Crystal, Symmetry, System, Method, Remark, Result
Sr4Ru3O10, Cmce, -, r2SCAN, the magnetic order is undecided, magnetic moment per atom 0.35 μB per atom
TbMgNi, Cmcm, -, r2SCAN, 4f moments left out, magnetic moment per atom 0.00 μB per atom
SSi2, Cmcm, -, r2SCAN+D4, -, shear modulus of elasticity 28 GPa; Young's modulus (Y) 67 GPa
ordered CdSe0.5S0.5, I-42d, -, DD-RSH-CAM with spin-orbit coupling, -, calculated band gap Eg 2.20 eV
double perovskite NbO6Sr2Y, -, -, r2SCAN, -, bulk modulus K 147 GPa
GaSTl, P31m, -, r2SCAN+rVV10, -, mean atomic volume 23.6 A^3/atom
Sc2Se2Te, Immm, -, r2SCAN+rVV10, -, formation energy of the most stable exchange antisite pair 2.13 eV
Hg, R-3m, ISPIN = 1, r2SCAN, -, E_form 0.00 eV per atom
CdNa4P2, R-3m, -, r2SCAN, -, E_form -0.46 eV per atom
N4YZr4(100) surface, I4/m, -, r2SCAN, -, surface energy 1.86 J/m^2
As2Rh, P2_1/c, -, r2SCAN+rVV10, -, magnetic moment per atom 0.00 μB per atom
Ba2O7V2, P-1, lead incorporated on the vanadium sublattice (Pb_V), "the study of a defect (r2SCAN, against HSE06's band edges)", -, defect formation energy at mid-gap under the most favorable growth conditions 3.32 eV
La3GaN, Pm-3m, -, r2SCAN, -, magnetic moment per atom 0.00 μB per atom
C4Nb4Ti, C2, -, r2SCAN, -, E_form -0.73 eV per atom
AlVZn2(112) surface, P4/mmm, -, r2SCAN, -, surface energy 1.76 J/m^2
ordered GeSe0.5S0.5, Pmc2_1, -, r2SCAN+rVV10, -, E_form -0.24 eV per atom